Simulation summary

At the DFT-HSE06 level, TiIrRhIn (#119) (+0.5% biaxial strain in the (001) plane) shows a frequency of the lowest Γ-point optical mode (negative values denote imaginary frequencies) of 138.9 cm-1.
At the DFT-HSE06 level, HfMo3N4 (#221) (remark: doubtful: it includes the strain energy of another functional's geometry) shows a formation energy per atom of -0.42 eV per atom.
At the WC level, AlGa2Ge (P4/mmm) shows an atomic volume of 17.9 A^3/atom.
According to r2SCAN-L, RbAu2PTe4 (#23) has an atomic volume of 35.6 A^3/atom.
According to SevenNet-0 (machine-learned potential), KLiPdF6 (P312) has a single-crystal elastic constant C44 of 14.08 GPa, a Poisson's ratio (Voigt–Reuss–Hill average) of 0.308, a polycrystalline longitudinal elastic wave velocity vl of 3.695 km/s, a speed of sound (shear waves, polycrystal) of 1.946 km/s and a ΘD (elastic) of 258.5 K.
According to PBEsol+D3(BJ), ordered Cd0.5Zn0.5Se0.5Te0.5 (#24) (at 8 GPa) has a theoretical energy band gap of 0.84 eV.
According to DFT-r2SCAN, ZrTiNbAu (#99) (remark: doubtful) has an average Fermi velocity of 3.546 10⁵ m/s.
According to DFT-HSE06, ordered PdIn0.5Al0.5 (#123) has a D(E) averaged from about 0.2 eV below to about 0.2 eV above EF of 0.275 states/eV per atom, an average Fermi velocity of 9.882 10⁵ m/s, a G_Hill of 48.31 GPa, a VRH Young's modulus of 130.1 GPa, a single-crystal elastic constant C11 of 188.9 GPa and a single-crystal elastic constant C12 of 121.5 GPa.